Computed values

1. ordered Cd0.5Zn0.5O [No. 156]: LDA (remark: doubtful: it includes the strain energy of another functional's geometry) ΔE referenced to Cm (form 1) 16.21 meV/atom